Computed values

When ZnSnF<sub>6</sub> (zinc hexafluorostannate) (No. 148) is calculated with r²SCAN, the crystal density is 4.66 g/cm³, the E<sub>compound</sub> − E<sub>competing</sub> phases is -78 meV/atom and the cohesive energy (E<sub>coh</sub>) is 3.94 eV atom⁻¹.
When HfPdZn (No. 62) (nonmagnetic calculation) is calculated with r²SCAN, the crystal density is 11.45 g/cm³, the cohesive energy (E<sub>coh</sub>) is 4.52 eV atom⁻¹ and the density of states at the Fermi level is 0.632 per eV per atom.
We ran r²SCAN on chalcopyrite As<sub>2</sub>MgSn (No. 122) and found that its crystal density is 4.40 g/cm³, its E<sub>compound</sub> − E<sub>competing</sub> phases is -40 meV/atom and its cohesive energy (E<sub>coh</sub>) is 3.09 eV atom⁻¹.
When Co<sub>2</sub>NZr<sub>8</sub> (No. 12) is calculated with r²SCAN, the crystal density is 6.89 g/cm³, the E<sub>compound</sub> − E<sub>competing</sub> phases is 30 meV/atom, the cohesive energy (E<sub>coh</sub>) is 5.90 eV atom⁻¹ and the density of states at the Fermi level is 0.99 per eV per atom.
We ran r²SCAN on GeNdTi (No. 129) and found that its crystal density is 6.46 g/cm³, its E<sub>compound</sub> − E<sub>competing</sub> phases is 8 meV/atom and its density of states at the Fermi level is 0.73 per eV per atom.
We ran r2SCAN+rVV10 on BeSiAsP (Cc) and found that its crystal density is 3.36 g/cm³, its E<sub>compound</sub> − E<sub>competing</sub> phases is 3 meV/atom and its cohesive energy (E<sub>coh</sub>) is 4.20 eV atom⁻¹.
We ran r²SCAN on LaMnSi<sub>2</sub> (No. 63) and found that its crystal density is 5.29 g/cm³, its E<sub>compound</sub> − E<sub>competing</sub> phases is -2 meV/atom, its cohesive energy (E<sub>coh</sub>) is 4.78 eV atom⁻¹ and its density of states at the Fermi level is 0.38 per eV per atom.
When Cs2LiYBr6 (elpasolite, Fm-3m) is measured, the density is 4.15 g/cm³ (single crystal, Ce-doped). We ran r2SCAN+rVV10 on elpasolite CLYB and found that its crystal density is 4.24 g/cm³, its E<sub>compound</sub> − E<sub>competing</sub> phases is -16 meV/atom and its cohesive energy (E<sub>coh</sub>) is 3.74 eV atom⁻¹.
We ran r²SCAN on AgF<sub>4</sub>Sm (No. 141) and found that its crystal density is 6.23 g/cm³ and its E<sub>compound</sub> − E<sub>competing</sub> phases is 51 meV/atom.
We ran r²SCAN on HfZrO<sub>4</sub> (HZO) (No. 4) and found that its crystal density is 8.20 g/cm³, its E<sub>compound</sub> − E<sub>competing</sub> phases is 19 meV/atom and its cohesive energy (E<sub>coh</sub>) is 7.66 eV atom⁻¹.
When SbScTe<sub>3</sub> (No. 62) is calculated with r2SCAN+D4, the crystal density is 5.57 g/cm³ and the E<sub>compound</sub> − E<sub>competing</sub> phases is 22 meV/atom.
When C<sub>4</sub>Hf<sub>3</sub>Zr (No. 221) is calculated with r²SCAN, the crystal density is 11.08 g/cm³, the E<sub>compound</sub> − E<sub>competing</sub> phases is 4 meV/atom, the cohesive energy (E<sub>coh</sub>) is 7.97 eV atom⁻¹ and the density of states at the Fermi level is 0.12 per eV per atom.
We ran r²SCAN on Ce2Ru2Tl (Cmmm) and found that its crystal density is 10.17 g/cm³, its E<sub>compound</sub> − E<sub>competing</sub> phases is 37 meV/atom, its cohesive energy (E<sub>coh</sub>) is 4.95 eV atom⁻¹ and its density of states at the Fermi level is 0.85 per eV per atom.
We ran r2SCAN+rVV10 on AlGa<sub>2</sub>Te<sub>3</sub> (No. 12) and found that its crystal density is 4.92 g/cm³, its E<sub>compound</sub> − E<sub>competing</sub> phases is 0 meV/atom and its cohesive energy (E<sub>coh</sub>) is 3.32 eV atom⁻¹.
When Ca<sub>3</sub>MgTe<sub>4</sub> (No. 65) is calculated with r²SCAN, the crystal density is 4.39 g/cm³, the E<sub>compound</sub> − E<sub>competing</sub> phases is 39 meV/atom and the cohesive energy (E<sub>coh</sub>) is 3.80 eV atom⁻¹.
We ran r²SCAN on Sc<sub>2</sub>TeO<sub>6</sub> (scandium tellurate) (No. 150) and found that its crystal density is 4.88 g/cm³, its E<sub>compound</sub> − E<sub>competing</sub> phases is -77 meV/atom and its cohesive energy (E<sub>coh</sub>) is 5.74 eV atom⁻¹.